Simulation summary

crystal	symmetry	system	functional	remark	result
Ag in fcc Cu at the Σ = 11 symmetric tilt boundary, GB plane (332), rotation axis [1-10]	-	one solute atom per 1.20 nm²	RPBE	the same calculation in r2SCAN missed its lab check	lowest segregation energy, referenced to a substitutional site in bulk Cu (negative values favour segregation) -0.39 eV
amorphous In-Zn oxide (In:Zn = 2:1)	-	O atom (bonded to 2 In and 2 Zn; 3.09 Å from the defect) at an O vacancy holding two H (charge +2; as one H on metal and a hydroxyl; the missing O was bonded to 2 In and 2 Zn; nearest metals In at 2.0 Å, Zn at 2.1 Å, In at 2.7 Å, Zn at 3.3 Å and Zn at 3.4 Å)	DFT-r2SCAN	such values missed their lab check; a learned potential made the glass	¹⁷O C_Q -1.85 MHz; EFG asymmetry parameter η 0.85
tetragonal CuAl2	I4/mcm	0.2 at.% excess Al	RPBE + transition-state theory with r2SCAN vibrations	the same calculation in r2SCAN missed its lab check on diffusion in compounds; a lower path may exist	Ea of Cu net-transport diffusivity (not tracer) at 300 °C, ⊥ c 1.56 eV; lg(D⊥c/(cm²/s)) of Cu, net-transport non-tracer diffusivity, T = 100 °C -23.1; lg(D⊥c/(cm²/s)) of Cu, net-transport non-tracer diffusivity, T = 300 °C -15.8; lg(D⊥c/(cm²/s)) of Cu, net-transport non-tracer diffusivity, T = 400 °C -13.7
orthorhombic Si2N2O	Cmc21	O-on-N antisite defect (O_N), charge -2, spin 1/2, about C1 symmetry, nucleus: N with 3 Si at 1.71 to 1.82 Å, 1.82 Å from the atom with the most spin	r2SCAN on HSE06 geometries	this charge is never the stable one	¹⁴N quadrupole coupling constant e²qQ/h -1.97 MHz; Voronoi spin population of the atom 0.048 electrons
gaseous InCl(NEt2)	-	name: chloro(diethylamido)indium	ωB97X-D3(BJ)	-	r(In-Cl) 2.462 Å; r(In-N) 2.729 Å; angle between the In–Cl and In–N bonds 76 degrees
wurtzite CoO(0001) with 5.7 bridging OH per nm² (a model of native cobalt oxide)	-	reaction O-H* + Ru(tmm)(CO)3 → O-Ru(CO)3(tmm·H)* (Ru(tmm)(CO)3 = tricarbonyl(trimethylenemethane)ruthenium) at a full inhibitor layer of acetylacetone (enol) (bound by Hacac + OH* → C5H7O2* + H2O; 2.8 per nm²), less one molecule per cell,, 1.40 nm² cell, gas at 10 Pa	transition-state theory on rev-vdW-DF2//r2SCAN+rVV10	not checked against measurements; from a constrained structure, not a true saddle; other bonds change too; the true top may be higher; this method nearly closes the oxide's gap; with estimated vibrations	log10 of the net rate per site in s⁻¹ at 150 °C, for this reaction in the absence of competing ones -15.5; log10 of the net rate per site in s⁻¹ at 250 °C, for this reaction in the absence of competing ones -12.7; log10 of the net rate per site in s⁻¹ at 350 °C, for this reaction in the absence of competing ones -11.1
*Ir(CH2CHCH2) + *O → *Ir(CH2CHCH) + *OH on Ir(111)	-	-	r2SCAN+rVV10//rev-vdW-DF2	the same calculation in rev-vdW-DF2 missed its lab check	ΔE‡ from the separately adsorbed reactants 1.46 eV
p(2×2) asymmetric-dimer phase of bare Si(100)	-	band of the rock of CH3 bonded to N (mixed with the rock of CH3 bonded to C; rock of CH2 bonded to C and N; the higher in wavenumber of 2 such; 3 modes per cell) at the reacting site after the step Hf(NEtMe)4 → Hf(NEtMe)3* + NEtMe*, 1.2 nm² cell	DFT-PBEsol	the product may have lower forms	intensity-weighted average harmonic wavenumber 1177 cm-1
an O vacancy in amorphous InGaZnO4 (cooled at 270 K/ps)	-	168-atom sample no. 5	DFT-HSE06	a learned potential made the glass; not checked against measurements; corrected for the glass's own relaxation; a lower path may be missing	macroscopic migration barrier, highest saddle on the easiest long-range path minus deepest-site energy, q = +2 0.97 eV
bare Ru(0001) surface	-	reaction Ru(tmm)(CO)3 → C7H5O3Ru* + H* (by C-H scission; Ru(tmm)(CO)3 = tricarbonyl(trimethylenemethane)ruthenium) at a full inhibitor layer of thiophene (bound by thiophene → C4H4S*; 2.5 per nm²), less one molecule per cell,, 1.57 nm² cell, gas at 10 Pa	transition-state theory on rev-vdW-DF2//r2SCAN+rVV10	not checked against measurements; from a constrained structure, not a true saddle; the rate leaves out the wait in a deeper state, so may be far too fast; the top may be a constrained point on the way into the layer; with estimated vibrations	Ea(from adsorbed state, 250 °C) in the Arrhenius rate law 0.30 eV; log10 of the rate constant from the adsorbed state in s⁻¹ at 250 °C 10.0; log10 of the reverse rate constant in s⁻¹ at 250 °C -1.6; log10 of the reactive sticking probability at 250 °C -2.2
the aqueous reaction HF + Si(OH)3(CH(SiH3)2) → SiF(OH)3 + SiH3(CH2SiH3)	-	undissociated molecules at 1 mol/L in pure water, no explicit solvent	r2SCAN-D4/SMD//B3LYP-D4	checked against only a few measurements; the continuum hydrates HF too weakly	reaction free energy at 25 °C -133.1 kJ mol⁻¹
interstitial H near the interface of SiO2 on Si(001)	-	7.1 Å into the Si from interface 1, bonded to 2 Si at charge +1, bonded to 1 Si at charge -1	DFT-r2SCAN	one site in one model; a metastable level in HSE06; its depth differs with its charge; the same calculation in HSE06 missed its lab check	energy of the 0/-1 charge transition level above the valence-band maximum of silicon 0.53 eV
amorphous InGaZnO_x (In/Ga/Zn molar ratio 4/2/3)	-	O atom (bonded to 1 In and 2 Ga; 2.10 Å from the defect) at an O vacancy holding two H (charge +2; as one H on metal and a hydroxyl; the missing O was bonded to 3 In; nearest metals In at 2.1 Å, In at 2.5 Å, Zn at 2.8 Å, In at 2.9 Å and Zn at 3.4 Å)	DFT-r2SCAN	such values missed their lab check; a learned potential made the glass	¹⁷O C_Q 4.07 MHz; EFG asymmetry parameter η 0.20
clean RuAl(110)	-	W atom (in Cl3W; bonded to 3 Cl, and to 2 Ru and 2 Al of the surface) of reacted WCl5 (split into Cl3W (on Al and Ru) and 2 × Cl (on Al and Ru)), coverage 1.00 per nm²	r2SCAN on r2SCAN+rVV10 geometries	other products may be lower	ground-state Bader charge of W 1.46 e; Q_Bader of W (final state, incl. core-hole charge) 0.99 e; extra electrons in the adsorbate's Bader volumes with the core hole relative to the ground state (overestimate of charge transfer) 1.30
Zn/Ta co-doped zinc-blende AlN (16.7% Zn and 8.33% Ta, as fractions of cation sites)	-	stress-free, one quasi-random Al36Zn8Ta4N48 cell	HSE06 on r2SCAN+rVV10 geometries	this method missed its lab check	computed band gap Eg (counting any defect levels) 1.6 eV
pre-reactive complex for gas-phase ligand exchange between SiH3N(CH3)2 and BCl3 to form SiH2ClN(CH3)2 and BHCl2	-	singlet	ωB97X-D3(BJ)	-	length of the Si–H bond that is cleaved in the reaction 1.47 Å; Mayer bond index of the Si-H bond that the reaction cleaves 0.97; length of the B–Cl bond that is cleaved in the reaction 1.85 Å; Mayer bond index of the B-Cl bond that the reaction cleaves 1.09; Si-Cl bond distance (bond that forms during the reaction) 3.07 Å; Si–Cl Mayer BO (bond made in the reaction) 0.09
a free-standing (010) film of 6 cation layers cut from monoclinic (P21/c) Hf0.5Zr0.5O2	-	Hf and Zr in alternate planes, 1×2 cell, bare	HSE06 on r2SCAN+rVV10 geometries	not checked against measurements; the k-mesh can miss a band edge	χ (bulk CBM, two-surface average) 3.56 eV
scandium-doped AlN, hexagonal BN-like polymorph with planarity enforced, 50% cation-site doping	-	clamped to the wurtzite phase's (0001) plane at -3% biaxial strain, one quasi-random Al24Sc24N48 cell	r2SCAN+rVV10	-	average Bader charge of Al 2.51 e; average Bader charge of Sc 1.85 e; average Bader charge of N -2.18 e
the gas-phase dissociative electron attachment e⁻ + InF(NH2) → In(NH2) + F⁻	-	-	PBE0-D3(BJ)//ωB97X-D3(BJ)	not checked against measurements	thermochemical threshold Eth(0 K) -0.11 eV
the reaction cyclo[C(CH2CH3)(SiH)CHCHCHCH]* → (EtCp)* + SiH* on Si-terminated NiSi2(111)	-	-	optB88-vdW//rev-vdW-DF2	not checked against measurements	reaction energy with each species adsorbed separately 0.08 eV
gas-phase reaction Zr(MeCp)Br3 → Zr(MeCp)Br2 + Br	-	-	PBE0-D3(BJ)	not checked against measurements	bond dissociation enthalpy, ΔH_298 389.7 kJ mol⁻¹; entropy of reaction, ΔS_rxn (T = 298 K, P = 1 bar) 147 J/(mol K)
gaseous WO2(NH2)2⁺	-	doublet, cation of: diamidodioxotungsten	ωB97X-D3(BJ)	-	W–O interatomic distance (central atom to ligand) 1.690 Å; minimum center–ligand bond length r(W–N) 1.921 Å; longest center-to-ligand W–N distance 2.121 Å; angle subtended at W by two N atoms 108 degrees; smallest angle subtended at tungsten by its nitrogen and oxygen neighbours 106 degrees; θ_max(N–W–O) 112 degrees
bond scission in a free Si(OH)4 molecule to form Si(OH)3 and OH	-	-	r2SCAN-D4//ωB97X-D3(BJ)	not checked against measurements	BDE at 0 K 5.60 eV
wurtzite GaN	-	Zn substitutional on Ga (Zn_Ga), in its lowest form at each charge	DD-r2SCAN	not checked against measurements	relaxation volume of the defect with charge 0 2.3 Å^3; dE_f/dε for biaxial strain in the (001) plane, tension positive, q = 0 -24 meV/%; rate of change of the formation energy with uniaxial-stress tensile strain along [100], q = 0, lowest value over orientations -36 meV/%; strain derivative of the defect formation energy for uniaxial stress along [100] (tensile strain positive), charge state 0, maximum over defect orientations 6 meV/%
the aqueous reaction H2O2 + Sn(OH)3(OGa(OH)2(H2O)) → Ga(OH)2(OOH)(H2O) + Sn(OH)4	-	undissociated molecules at 1 mol/L in pure water, no explicit solvent	ωB97M-V/C-PCM//B3LYP-D4	checked against only a few measurements	reaction free energy at 25 °C 14.3 kJ mol⁻¹
the reaction Al(CH3)Cl2* → Al(CH3)Cl* + Cl* on Al-terminated Al3Ta(110)	-	-	optB88-vdW//rev-vdW-DF2	the same calculation in rev-vdW-DF2 missed its lab check	barrier height from the adsorbed reactant to the transition state 0.50 eV; ETS − E(gas-phase reactant) -1.49 eV
ferroelectric orthorhombic HfO2	-	N substitutional on O (N_O), charge +2, spin 1/2, on the O site with 3 Hf at a mean 2.10 Å, about C1 symmetry, nucleus: O with 3 Hf at 2.05 to 2.14 Å, 2.54 Å from the atom with the most spin	PBEsol on HSE06 geometries	the electron may be partly the host's own	¹⁷O hyperfine coupling (Axx + Ayy + Azz)/3 -9.05 MHz; ¹⁷O axial hyperfine parameter b with A∥ = a + 2b -7.78 MHz; ¹⁷O CQ 1.46 MHz; Voronoi spin population of the atom 0.049 electrons
(112) facet of tetragonal MoSi2, Si-terminated, with adsorbed OH	-	1.24 nm² cell	rev-vdW-DF2	-	WF at 0.8 per nm² 4.57 eV; average Bader charge per adsorbate at a coverage of 0.8 nm⁻² -0.81 e; WF at 3.2 per nm² 4.61 eV; average Bader charge per adsorbate at a coverage of 3.2 nm⁻² -0.81 e; WF at 4.8 per nm² 4.66 eV; average Bader charge per adsorbate at a coverage of 4.8 nm⁻² -0.81 e
amorphous InGa3Zn2O8 with an amorphous HfO2 overlayer	-	In atom (bonded to 6 O at 2.13 to 2.19 Å; 5.0 Å into the amorphous InGa3Zn2O8 from the interface) in a stack	DFT-HSE06	one small model of the interface	indium partial atomic charge (IAO scheme, ground state) 1.20 e
HfCl4 adsorbed on Si0.5Ge0.5(100)-(2×1), with one Cl on each dimer atom	-	coverage 0.82 per nm², intact	RPA+rSE@PBEsol//r2SCAN+rVV10	not checked against measurements; one random arrangement of the alloy	Ead (negative values indicate attraction to the surface) -0.38 eV
the gas-phase dissociative electron attachment e⁻ + MeCHO → CH2CHO⁻ + H	-	parent molecule: acetaldehyde	r2SCAN-D4//ωB97X-D3(BJ)	not checked against measurements	thermochemical threshold Eth(0 K) 2.12 eV
gas-phase reaction CoCp(CO)2 + NH3 → Co(NH2)(CO)2 + CpH	-	-	r2SCAN-D4//ωB97M-V	not checked against measurements; the saddle lies below the separated products; the products need a change of spin; the barrier from the reactants' complex may be much higher	apparent enthalpy barrier of the single step at 298 K, relative to infinitely separated reactants 171.6 kJ mol⁻¹